potassium cadmium tin sulfide (K2CdSnS4) (I-42m), (100) face, 15.4 Å film
functional: PET-OMat-S (machine-learned potential)
surface energy: 0.16 J/m2

tantalum nickel silicide (TaNiSi) (P-62m)
functional: PBEsol
volume: 13.2 Å³/atom

SnTeS4 (C2/m), sheet, 5 layers
functional: HSE06+D3
remark: doubtful: the cell may not be fully relaxed
height between the outermost atoms: 27.34 Å
mean spacing of the layers: 6.083 Å

calcium cobalt copper oxide (Ca2CoCu2O5) (Cmmm)
functional: r2SCAN
volume: 11.8 Å³/atom

magnesium cadmium oxide (Mg3CdO4) (Pmn21), cadmium-site gallium, 1 in 4
functional: HSE06
calculated widest gap near the Fermi level: 3.377 eV
calculated gap between filled and empty levels: 0.000 eV

yttrium scandium nitride (YScN2) (C2/m)
functional: PBEsol
energy of formation: -1.93 eV/atom

Ru-Pt-Ni-Al compound RuPtNi2Al4 (P4mm), neutral vacancy on the ruthenium sublattice, 32-atom cell
functional: r2SCAN+rVV10
density of states within about 0.4 eV of the Fermi level: 0.388 states/eV per atom

Zr4N (Pm-3m)
functional: r2SCAN
lattice constant a: 4.560 Å

Zr-Pd-Al compound ZrPd2Al5 (I4/mmm)
functional: EAM (force field)
remark: doubtful: it relaxed to a cell whose proportions differ from the given one's by over 8%
volume: 16.7 Å³/atom

barium titanium lead oxide (Ba3Ti2PbO9) (P-3m1), neutral lead interstitial, 30-atom cell, from the pure elements
functional: PBEsol
defect formation energy: 5.90 eV

yttrium manganese carbide (YMnC2) (P63/mmc), (11-20) face, 6.7 Å film
functional: PBEsol
remark: doubtful: the result may have an error that comes from the set-up or the analysis
largest spin moment on one atom: 2.085 μB

cobalt nickel boride (Co3NiB4) (Pm)
functional: PBEsol
volume: 7.6 Å³/atom

manganese palladium oxide (MnPdO4), oxygen-site fluorine (next to 2 Mn and 1 Pd) in a sheet, 1 in 24
functional: PBEsol
remark: not the ground state
work function: 6.53 eV

platinum palladium silver boride (PtPdAgB) (R3m)
functional: PET-OMAD-S (machine-learned potential)
elastic constant C44: 51.18 GPa
Poisson's ratio (Hill average): 0.450
longitudinal speed of sound in a polycrystal: 3.404 km/s
transverse speed of sound in a polycrystal: 1.027 km/s
elastic Debye temperature: 145.3 K

Na2PdZnO4 (P2/m)
functional: PBEsol
volume: 10.9 Å³/atom

Te2Se, neutral vacancy on the tellurium sublattice (6-fold site) in a sheet, 48-atom cell
functional: PBEsol
remark: doubtful
electron affinity: 4.78 eV

CdSnSb2 (I-42d), (110) surface, 9.2 Å film
functional: PBEsol
surface energy: 0.46 J/m2

Ca2LaRuO6 (Pc), Sr substituting for Ca (6-fold site), 1 in 8
functional: PBEsol
remark: not the ground state
net spin moment of the cell: 12 μB
largest spin moment on one atom: 1.662 μB

PdNiGeSi (Pmc21), (010) face, 17.8 Å film
functional: PBEsol
work function: 4.36 eV

NaO3 (sodium ozonide) (Imm2)
functional: HSE03
density of states within about 0.2 eV of the Fermi level: 0.253 states/eV per atom
mean Fermi velocity: 2.963 10⁵ m/s

hafnium zirconium nitride (HfZrN2) (P-6m2)
functional: optB88-vdW
density of states within about 0.2 eV of the Fermi level: 0.266 states/eV per atom

Ga8AsSb7 (Amm2), neutral vacancy on the gallium sublattice (site 2 of 5), 32-atom cell
functional: HSE06
calculated widest gap near the Fermi level: 0.420 eV
calculated gap between filled and empty levels: 0.000 eV

Ca-Au-Al compound CaAuAl (P4/nmm)
functional: HSE06
density of states within about 0.4 eV of the Fermi level: 0.366 states/eV per atom

strontium calcium sulfide (Sr3CaS4) (P4/mmm)
functional: r2SCAN
calculated smallest direct gap: 2.883 eV